1. Ga6InAs5Sb2 in Imm2, +2% biaxial strain in the (001) plane, other dimensions held: DFT-PBEsol lowest optical phonon frequency at Γ (imaginary shown as negative) 35.33 1/cm
2. GaIn3SeS3 in Pm: DFT-PBEsol (remark: doubtful: it relaxed to a cell whose proportions differ from the given one's by over 8%) lowest optical phonon frequency at Γ (imaginary shown as negative) 43.04 1/cm, one-third of the trace of the high-frequency dielectric tensor 11.21, static refractive index n(0) averaged over directions 3.348
3. Al3Ti6C2N in Cm, -2.4% biaxial strain in the (010) plane: DFT-PBEsol lowest optical phonon frequency at Γ (imaginary shown as negative) 180.2 1/cm
4. Zn6AuPdIr4 in I4/mmm, +2% uniaxial strain along [001]: PET-MAD-S 1.6 (machine-learned potential) lowest optical phonon frequency at Γ (imaginary shown as negative) 55.94 1/cm
5. ZnN6 in P21/c: PET-MAD-S 1.6+D3(BJ) (machine-learned potential) lowest optical phonon frequency at Γ (imaginary shown as negative) 29.60 1/cm
6. zinc silicate phase III: PET-OMat-S+D3(BJ) (machine-learned potential) lowest optical phonon frequency at Γ (imaginary shown as negative) 67.11 1/cm
7. ZnKNaS2 in P3m1: DFT-PBEsol lowest optical phonon frequency at Γ (imaginary shown as negative) -112.0 1/cm
8. RbKPdBr4 in Pmmm, at 6 GPa: vdW-DF2 lowest optical phonon frequency at Γ (imaginary shown as negative) 73.95 1/cm
9. Hg4SSeTe2 in I-42m, -1.2% uniaxial strain along [110]: PET-OMat-S+D3(BJ) (machine-learned potential) lowest optical phonon frequency at Γ (imaginary shown as negative) 10.20 1/cm
10. Sr3AsBr3 in Pm-3m: PET-MAD-S 1.6 (machine-learned potential) lowest optical phonon frequency at Γ (imaginary shown as negative) 31.85 1/cm
11. CoMoNb2 in P4/mmm: hybrid DFT (HSE06) lowest optical phonon frequency at Γ (imaginary shown as negative) 121.0 1/cm
12. Y3LiCu2 in P4/mmm: DFT-PBEsol lowest optical phonon frequency at Γ (imaginary shown as negative) 65.67 1/cm, basal-plane resistivity due to electron-phonon scattering at 300 K 28.23 μΩ·cm, c-axis ρe-ph at 300 K 46.26 μΩ·cm, λ 0.427, electron mean free path at 300 K 4.603 nm
13. Rh2Zr2AsP in P-4m2: DFT-PBEsol lowest optical phonon frequency at Γ (imaginary shown as negative) 132.8 1/cm, one-third of the trace of the high-frequency dielectric tensor 16.35, static refractive index n(0) averaged over directions 4.043
14. Tl3ClBr2 in P-3m1: DFT (r2SCAN) lowest optical phonon frequency at Γ (imaginary shown as negative) 29.38 1/cm
15. ZrSi2C3 in Imm2: DFT-PBEsol lowest optical phonon frequency at Γ (imaginary shown as negative) 167.2 1/cm
16. As2O2Se in I4/mmm: DFT (r2SCAN) lowest optical phonon frequency at Γ (imaginary shown as negative) -253.2 1/cm
17. MgSb2C2 in P-3m1: PET-OMat-S (machine-learned potential) lowest optical phonon frequency at Γ (imaginary shown as negative) 55.39 1/cm
18. AgAuCl6 in R-3, -0.5% biaxial strain in the (0001) plane: N12 lowest optical phonon frequency at Γ (imaginary shown as negative) 67.97 1/cm
19. Al2In4NSbAs4 in Pm, +1.5% uniaxial strain along [100], other dimensions held: DFT-PBEsol lowest optical phonon frequency at Γ (imaginary shown as negative) 34.49 1/cm
20. ordered ZnS0.25Se0.75 in P3m1, -1.5% biaxial strain in the (0001) plane, other dimensions held: DFT-PBEsol lowest optical phonon frequency at Γ (imaginary shown as negative) 41.85 1/cm, one-third of the trace of the high-frequency dielectric tensor 6.914, static refractive index n(0) averaged over directions 2.629, optical anisotropy Δn (ne − no) 0.034
21. CuAsS in P-3m1, -2.4% biaxial strain in the (10-10) plane: hybrid DFT (HSE06) lowest optical phonon frequency at Γ (imaginary shown as negative) 50.14 1/cm
22. TiSiO4 (titanium orthosilicate) in Pnc2: DFT-PBEsol lowest optical phonon frequency at Γ (imaginary shown as negative) 176.7 1/cm, one-third of the trace of the high-frequency dielectric tensor 5.641, static refractive index n(0) averaged over directions 2.375
23. Zr2AlSi2 in Immm: MACE-MPA-0 (machine-learned potential) lowest optical phonon frequency at Γ (imaginary shown as negative) 109.6 1/cm
24. PtNi8La2Si in Immm: SevenNet-0 (machine-learned potential) lowest optical phonon frequency at Γ (imaginary shown as negative) 54.17 1/cm
25. Al2BP3 in I-4m2, +6.75% shear strain between [001] and [110]: DFT (r2SCAN) lowest optical phonon frequency at Γ (imaginary shown as negative) 135.0 1/cm, directionally averaged lattice thermal conductivity κL at 300 K 40.12 W/m·K, basal-plane (⊥ c) lattice thermal conductivity at T = 300 K 42.48 W/m·K, κl,avg (300 K, no isotope scattering) 40.44 W/m·K
26. MoVN in P4/nmm: hybrid DFT (HSE06) lowest optical phonon frequency at Γ (imaginary shown as negative) 129.3 1/cm
27. AuCuGaAl in Cmme: PET-OMat-S (machine-learned potential) lowest optical phonon frequency at Γ (imaginary shown as negative) 41.16 1/cm
28. TaCuSn in P63/mmc: DFT-PBEsol lowest optical phonon frequency at Γ (imaginary shown as negative) 77.29 1/cm
29. AlYMgGe2 in P3m1: DFT (LDA) lowest optical phonon frequency at Γ (imaginary shown as negative) 118.1 1/cm
30. Cu2YMgSi2 in P-3m1: PET-OMat-S (machine-learned potential) lowest optical phonon frequency at Γ (imaginary shown as negative) 90.97 1/cm
31. TiAg2K2S4 in C222: DFT-PBEsol lowest optical phonon frequency at Γ (imaginary shown as negative) 32.90 1/cm, one-third of the trace of the high-frequency dielectric tensor 5.153, static refractive index n(0) averaged over directions 2.270
32. AlGa2NAs2 in Imm2, +1.5% uniaxial strain along [100]: GAM lowest optical phonon frequency at Γ (imaginary shown as negative) 80.31 1/cm